Computed values

We ran r2SCAN on Ba2ZnIn3 in Cm and found that its crystallographic density Dx is 6.102 g cm⁻³, its mean nearest-neighbor separation is 3.124 Å, its a-axis lattice constant is 12.04 Å, its b-axis length is 5.128 Å, its lattice parameter c is 8.522 Å and its conventional unit cell angle β is 134.9 °.

We ran r2SCAN on Au4In2Sn3BiSb2 in I-42m and found that its crystallographic density Dx is 9.812 g cm⁻³, its mean nearest-neighbor separation is 2.888 Å, its a-axis lattice constant is 6.747 Å, its lattice parameter c is 13.58 Å, its average distance from Sn to its 4 nearest neighbors is 2.888 Å and its average distance from Bi to its 4 nearest neighbors is 3.054 Å.

We ran r2SCAN on cubic VSi in P2₁3 and found that its crystallographic density Dx is 5.019 g cm⁻³, its mean nearest-neighbor separation is 2.377 Å, its a-axis lattice constant is 4.711 Å and its average distance from Si to its 13 nearest neighbors is 2.704 Å.

We ran r2SCAN on tetragonal LaAuPdGe₂ in I4̄m2 and found that its crystallographic density Dx is 9.685 g cm⁻³, its mean nearest-neighbor separation is 2.701 Å, its a-axis lattice constant is 4.420 Å, its lattice parameter c is 10.31 Å and its average distance from the Pd site to its 4 nearest neighbors is 2.581 Å.

When cubic Ni₅Al₃ in Im3̄m is calculated with r2SCAN, the crystallographic density Dx is 6.849 g cm⁻³, the mean nearest-neighbor separation is 2.452 Å, the a-axis lattice constant is 5.662 Å and the average distance from the Ni site to its 8 nearest neighbors is 2.452 Å. As measured, Ni5Al3 (Cmmm) has a density of 6.7 g/cm³.

We ran r2SCAN on hexagonal HfZrCSe in P6₃mc and found that its crystallographic density Dx is 9.258 g cm⁻³, its mean nearest-neighbor separation is 2.427 Å, its a-axis lattice constant is 3.457 Å, its lattice parameter c is 12.50 Å and its average distance from the Se site to its 6 nearest neighbors is 2.781 Å.

We ran r2SCAN on trigonal Al₆N₂PAs₃ in P3m1 and found that its crystallographic density Dx is 3.428 g cm⁻³, its mean nearest-neighbor separation is 2.173 Å, its a-axis lattice constant is 3.694 Å, its lattice parameter c is 18.27 Å and its first-shell ⟨d⟩ at the Al site is 2.277 Å.

We ran r2SCAN on orthorhombic CaMg₂CdO₄ in Cmmm and found that its crystallographic density Dx is 4.717 g cm⁻³, its mean nearest-neighbor separation is 2.263 Å, its a-axis lattice constant is 6.385 Å, its b-axis length is 9.075 Å, its lattice parameter c is 3.221 Å and its average distance from Mg to its 6 nearest neighbors is 2.268 Å.

When orthorhombic RbAuS₂ in Pmmm is calculated with r2SCAN, the crystallographic density Dx is 5.094 g cm⁻³, the mean nearest-neighbor separation is 2.639 Å, the a-axis lattice constant is 3.553 Å, the b-axis length is 4.695 Å, the lattice parameter c is 6.772 Å and the average distance from the Rb site to its 14 nearest neighbors is 3.665 Å.

When tetragonal KZn₂AlO₄ in I4̄2m is calculated with r2SCAN, the crystallographic density Dx is 4.362 g cm⁻³, the mean nearest-neighbor separation is 1.925 Å, the a-axis lattice constant is 5.158 Å, the lattice parameter c is 7.463 Å and the average distance from the K site to its 4 nearest neighbors is 2.498 Å.

We ran r2SCAN on tetragonal Cs₂HgGeSe₄ in I4̄ and found that its crystallographic density Dx is 5.099 g cm⁻³, its mean nearest-neighbor separation is 2.739 Å, its a-axis lattice constant is 7.954 Å, its lattice parameter c is 8.801 Å and its average distance from Cs to its 4 nearest neighbors is 3.668 Å.

When tetragonal CaZn₂Cu₄ in I4/mmm is calculated with r2SCAN, the crystallographic density Dx is 6.912 g cm⁻³, the mean nearest-neighbor separation is 2.504 Å, the a-axis lattice constant is 6.405 Å, the lattice parameter c is 4.979 Å and the average distance from the Zn site to its 10 nearest neighbors is 2.610 Å.

We ran r2SCAN on tetragonal AgCuZnGeSe₄ in I4̄ and found that its crystallographic density Dx is 5.575 g cm⁻³, its mean nearest-neighbor separation is 2.442 Å, its a-axis lattice constant is 5.717 Å, its lattice parameter c is 11.40 Å and its average distance from the Ge site to its 4 nearest neighbors is 2.408 Å.

We ran r²SCAN+rVV10 on rhombohedral ordered SnS₀.₅Te₀.₅ in R3̄m (P = 2 GPa) and found that its crystallographic density Dx is 6.169 g cm⁻³, its mean nearest-neighbor separation is 2.940 Å and its first-shell ⟨d⟩ at the Sn site is 2.958 Å.

We ran r2SCAN on orthorhombic Rb₂Na₂HfTe₄ in C222 and found that its crystallographic density Dx is 3.909 g cm⁻³, its mean nearest-neighbor separation is 3.062 Å, its a-axis lattice constant is 7.149 Å, its b-axis length is 15.07 Å, its lattice parameter c is 7.143 Å and its average distance from the Rb site to its 14 nearest neighbors is 4.314 Å.

When monoclinic CuAl₃ in P2/c is calculated with r2SCAN, the crystallographic density Dx is 4.084 g cm⁻³, the mean nearest-neighbor separation is 2.699 Å, the a-axis lattice constant is 4.762 Å, the b-axis length is 5.538 Å, the lattice parameter c is 4.745 Å and the conventional unit cell angle β is 110.1 °.

When tetragonal germanium phosphide is calculated with rev-vdW-DF2, the crystallographic density Dx is 4.757 g cm⁻³, the mean nearest-neighbor separation is 2.403 Å, the a-axis lattice constant is 3.560 Å, the lattice parameter c is 5.707 Å and the minimum nearest-neighbour distance for Ge is 2.403 Å. When it is measured, the density is 4.9 g/cm³ (tetragonal high-pressure phase (distorted NaCl), quenched, X-ray density) and a = 3.544, c = 5.581 Å (tetragonal high-pressure phase (distorted NaCl), quenched, X-ray precession photographs).

We ran r2SCAN on monoclinic Zr₄BiAs₃Se₄ in Cm and found that its crystallographic density Dx is 7.109 g cm⁻³, its mean nearest-neighbor separation is 2.686 Å, its a-axis lattice constant is 6.550 Å, its b-axis length is 12.95 Å, its lattice parameter c is 6.552 Å and its conventional unit cell angle β is 110.4 °.

When monoclinic Cu₃NCl₂I in Pm is calculated with r2SCAN, the crystallographic density Dx is 4.648 g cm⁻³, the mean nearest-neighbor separation is 2.074 Å, the a-axis lattice constant is 5.778 Å, the b-axis length is 3.578 Å, the lattice parameter c is 6.972 Å and the conventional unit cell angle β is 93.96 °.

When LT-TiPtGe (+0.8% (001) biaxial strain) is calculated with r2SCAN, the crystallographic density Dx is 9.889 g cm⁻³, the mean nearest-neighbor separation is 2.582 Å, the minimum distance from Pt to its nearest neighbors is 2.582 Å, the first-shell Pt bond distance (max.) is 2.582 Å and the lattice strain Δd/d0 of the (001) planes is -0.956 %.

We ran r2SCAN on orthorhombic ScZr₂ZnCu₂Al₃ in Amm2 and found that its crystallographic density Dx is 5.475 g cm⁻³, its mean nearest-neighbor separation is 2.613 Å, its a-axis lattice constant is 3.995 Å, its b-axis length is 11.42 Å, its lattice parameter c is 6.661 Å and its average distance from the Zn site to its 9 nearest neighbors is 2.665 Å.

When CsHO in Cmc21 is calculated with r2SCAN, the crystallographic density Dx is 4.473 g cm⁻³, the mean nearest-neighbor separation is 1.642 Å, the a-axis lattice constant is 4.333 Å, the b-axis length is 11.42 Å, the lattice parameter c is 4.498 Å and the average distance from the Cs site to its 11 nearest neighbors is 3.140 Å.

When Cu8Se3O in F-43m is calculated with HSE06, the crystallographic density Dx is 4.967 g cm⁻³, the mean nearest-neighbor separation is 2.099 Å, the a-axis lattice constant is 10.06 Å, the average distance from O to its 4 nearest neighbors is 1.942 Å and the average distance from Se to its 4 nearest neighbors is 2.257 Å.

When tetragonal Ti₂CO in P4/mmm is calculated with r2SCAN, the crystallographic density Dx is 5.217 g cm⁻³, the mean nearest-neighbor separation is 2.143 Å, the a-axis lattice constant is 3.031 Å, the lattice parameter c is 4.287 Å and the average distance from the Ti site to its 6 nearest neighbors is 2.143 Å.